Simulation summary

Task: estimate the PET-OMAD-S (machine-learned potential) result for the (11-20) surface of WC-type NbN (P-6m2) (5.9 Å film).
Answer: surface energy γ 2.79 J/m²

Task: estimate the DFT (PBEsol) result for the (0001) surface of Ti (P6/mmm) (3.7 Å film).
Answer: electronic density of states near the Fermi level (within about 0.2 eV) 1.995 states/eV per atom

Q: What does DFT (LDA) give for the (100) surface plane of orthorhombic PtPdGeSi (#31) (5.4 Å film)?
A: The workfunction is 4.89 eV.

Task: estimate the DFT (LDA) result for tetragonal IrCo₂NiAl₄ (#123).
Answer: electronic density of states near the Fermi level (within about 0.4 eV) 0.464 states/eV per atom and largest on-site spin moment 0.003 μB

Q: What does PET-OMat-S (machine-learned potential) give for a tellurium atom occupying an antimony lattice site (TeSb) in hexagonal NaSnSb (#186) (1 in 8)?
A: The ΔE_sub is -0.27 eV.

Q: What does DFT (PBEsol) give for tetragonal niobium disulfide (#136)?
A: The unit cell dimension a is 6.000 Å, the lattice parameter c is 3.290 Å, the volumetric mass density is 4.403 g/cm^3, the mean nearest-neighbour distance is 2.410 Å and the minimum interatomic distance is 2.410 Å.
When NbS2 (R3m) is measured, the density is 4.54 g/cm³.

Q: What does DFT (PBE) give for YInAlN3 (Cm)?
A: The cell volume per atom is 14.6 Å³ per atom.

Task: estimate the DFT (PBEsol) result for monoclinic ordered Ta₀.₅Nb₀.₅N (#5).
Answer: ΔHf -1.34 eV atom⁻¹

Task: estimate the SevenNet-0 (machine-learned potential) result for tetragonal YScP₂O₈ (#119).
Answer: GH 60.49 GPa, Hill-averaged Young's modulus 158.4 GPa, highest Gamma-point phonon wavenumber of the calculated cell 1054 cm^-1, Poisson's ratio (Voigt–Reuss–Hill average) 0.309, aggregate compressional wave velocity VP 7.525 km s⁻¹ and S-wave velocity of the polycrystalline material 3.957 km s⁻¹

Q: What does PBE+D3(BJ) give for monoclinic Mo₂SSe₂Te (#11)?
A: The me* is 0.61 m0.

Q: What does r²SCAN+D3(BJ) give for a neutral silicon vacancy (VSi) in γ-magnesium orthosilicate (56-atom cell)?
A: The total magnetization of the cell is 4 μB and the largest on-site spin moment is 0.724 μB.

Q: What does DFT (r2SCAN) give for a lithium atom occupying a gallium lattice site (LiGa) in cubic FeGa (#221) (1 in 16)?
A: The ΔE_sub is -0.52 eV.

Q: What does DFT (r2SCAN) give for the (010) surface plane of monoclinic TaAsP (#12) (6.7 Å film)?
A: The workfunction is 4.71 eV.

Q: What does PBE+D3(BJ) give for a neutral sulfur vacancy (VS) (site 3 of 3) in monoclinic ordered MoSe₁.₂₅S₀.₇₅ (#8) (24-atom cell)?
A: The theoretical largest Eg near the Fermi energy is 0.293 eV and the theoretical ε(lowest unoccupied) − ε(highest occupied) is 0.293 eV.

Q: What does CHGNet 0.3.0 (machine-learned potential) give for the (110) surface plane of L21 VMn₂Si (7.9 Å film)?
A: The surface energy γ is 1.39 J/m².

Q: What does PBE+D3(BJ) give for a neutral Li interstitial in CdS (I-4m2) (under -0.5% of biaxial strain in the (001) plane, 32-atom cell, S-rich) (remark: doubtful: it includes the strain energy of another functional's geometry)?
A: The defect formation enthalpy ΔHf is -0.62 eV.

Q: What does SCAN give for NaTl-type LiZn (Fd-3m)?
A: The electronic density of states near the Fermi level (within about 0.2 eV) is 0.289 states/eV per atom and the mean Fermi speed is 10.69 10⁵ m/s.

Task: estimate the DFT (PBE) result for the (112̄0) surface plane of rhombohedral CoPtSi₄ (#166) (3.9 Å film).
Answer: mean nearest-neighbour distance 2.302 Å, geometric slab thickness excluding atomic radii 2.026 Å and minimum interatomic distance 2.257 Å

Q: What does DFT (PBEsol) give for In2GaAlAs2P2 (P1)?
A: The unit cell dimension a is 4.081 Å, the unit-cell parameter b is 7.075 Å and the lattice parameter c is 14.12 Å.

Task: estimate the DFT (LDA) result for the neutral copper interstitial (Cuᵢ) in monoclinic ordered Ge₂.₅Si₀.₅N₄ (#6) (28-atom cell, from the pure elements) (remark: doubtful: it includes the strain energy of another functional's geometry).
Answer: defect formation enthalpy ΔHf 3.27 eV

Q: What does DFT (PBE) give for the (100) surface plane of rutile germanium dioxide (#136) (6.6 Å film)?
A: The CBM depth below vacuum is 6.38 eV.

Q: What does DFT (PBEsol) give for a neutral H interstitial in Pt3NiAl4 (R3) (32-atom cell)?
A: The electronic density of states near the Fermi level (within about 0.4 eV) is 0.143 states/eV per atom.

Task: estimate the DFT (PBE) result for an arsenic atom occupying a selenium lattice site (AsSe) in a sheet of niobium diselenide (12.5% As) (remark: doubtful).
Answer: workfunction 5.43 eV

Q: What does DFT (PBEsol) give for the (010) surface plane of orthorhombic ordered TaAs₀.₅P₀.₅ (#44) (6.8 Å film)?
A: The surface energy γ is 2.73 J/m².

Q: What does HSEsol give for a vanadium atom occupying a cadmium lattice site in tetragonal ordered CdTe₀.₅Se₀.₅ (#115) (1 in 16)?
A: The theoretical largest Eg near the Fermi energy is 0.811 eV, the theoretical ε(lowest unoccupied) − ε(highest occupied) is 0.398 eV, the total magnetization of the cell is 3 μB and the largest on-site spin moment is 2.199 μB.

Q: What does DFT (LDA) give for orthorhombic RuRhCoAl₃ (#38) (remark: doubtful: it includes the strain energy of another functional's geometry)?
A: The ΔHf is -0.83 eV atom⁻¹.

Q: What does SevenNet-l3i5+D3(BJ) (machine-learned potential) give for rhombohedral BiSbSeTe₂ (#160)?
A: The c44 is 22.78 GPa.

Q: What does PBE+D3(BJ) give for a freestanding sheet of hexagonal lead iodide (#186) (2 layers)?
A: The CBM depth below vacuum is 3.80 eV.

Task: estimate the vdW-DF2 result for the (110) surface of C (Fd-3m) (18.9 Å film, hydrogen-capped).
Answer: ionisation energy 3.64 eV

Q: What does DFT (r2SCAN) give for ilmenite-type zinc metagermanate (#148)?
A: The theoretical Eg is 3.10 eV.

Q: What does DFT (LDA) give for the (112̄0) surface plane of rhombohedral ordered Sn₀.₅Ge₀.₅Sb (#160) (9.7 Å film)?
A: The surface energy γ is 0.48 J/m².

Q: What does DFT (LDA) give for a freestanding sheet of hexagonal boron nitride (#187) (2 layers)?
A: The cleavage energy Ecl is 0.16 J/m².